bare (100) face of TiN, inhibitor layer of trichloro(propyl)silane (bound by Si(nPr)Cl3 → SiC3H7Cl2* + Cl*), surface cell area 1.78 nm² by r2SCAN+rVV10 (remark: this method missed its lab check on layers' densities and losses; its electronic state is in doubt) => saturation density of molecules, until sites are exhausted or further molecules bind over 0.7 eV more weakly than the first 1.7 molecules per nm²
clean Mo(110) surface, inhibitor layer of iodoethane (bound by EtI → C2H5* + I*), surface cell area 1.54 nm² by r2SCAN+rVV10 (remark: this method missed its lab check on layers' densities and losses) => saturation density of molecules, until sites are exhausted or further molecules bind over 1.8 eV more weakly than the first 2.6 molecules per nm²
clean Cu(111) surface, inhibitor layer of CF3C2H4SH (bound by CF3C2H4SH → C3H4SF3* + ½ H2), surface cell area 1.48 nm² by RPBE//r2SCAN+rVV10 (remark: r2SCAN+rVV10 missed its lab check on layers' densities and losses) => saturation density of molecules, until sites are exhausted or further molecules bind over 0.9 eV more weakly than the first 4.7 molecules per nm²
bare Ru(0001), inhibitor layer of (tert-butyl)(dimethylamino)dimethylsilane (bound by SiMe2(tBu)(NMe2) → SiC8H20N* + ½ H2), 1.57 nm² cell by r2SCAN+rVV10 (remark: this method missed its lab check on layers' densities and losses) => saturation density of molecules, until sites are exhausted or further molecules bind over 1.1 eV more weakly than the first 1.9 molecules per nm²
Si0.5Ge0.5(100) surface with each dimer's Si bearing OH and its Ge bearing H, on alternate sides of the dimer row, inhibitor layer of butanethiol (bound by BuSH → C4H9S* + H*, opening a bond of the surface), surface cell area 1.22 nm² by r2SCAN+rVV10 (remark: this method missed its lab check on layers' densities and losses; one more molecule would fit; this layer may not form) => saturation density of molecules, until sites are exhausted or further molecules bind over 0.5 eV more weakly than the first 1.6 molecules per nm²
bare Rh(111), inhibitor layer of butanethiol (bound by BuSH → C4H9S* + ½ H2), 0.99 nm² cell by r2SCAN+rVV10 (remark: this method missed its lab check on layers' densities and losses) => saturation density of molecules, until sites are exhausted or further molecules bind over 2.0 eV more weakly than the first 7.0 molecules per nm²
clean W(110) surface, inhibitor layer of (tert-butyl)(dimethylamino)dimethylsilane (bound by SiMe2(tBu)(NMe2) → SiC8H20N* + ½ H2), surface cell area 1.48 nm² by rev-vdW-DF2//r2SCAN+rVV10 (remark: r2SCAN+rVV10 missed its lab check on layers' densities and losses; its electronic state is in doubt) => saturation density of molecules, until sites are exhausted or further molecules bind over 0.9 eV more weakly than the first 2.0 molecules per nm²
methylated a-SiO2 slab modeling SiOCH, bearing 2.8 Si-CH3 groups and 1.4 OH groups per nm², inhibitor layer of phenylphosphonic acid (bound by PhPO3H2 + OH* → PC6H6O3* + H2O), surface cell area 1.45 nm² by HSE06-D3(BJ)//r2SCAN+rVV10 (remark: r2SCAN+rVV10 missed its lab check on layers' densities and losses; another form might fill its gaps; one patch of a glass that a learned potential made; the slab may have a lower form) => saturation density of molecules, until sites are exhausted or further molecules bind over 0.5 eV more weakly than the first 0.7 molecules per nm²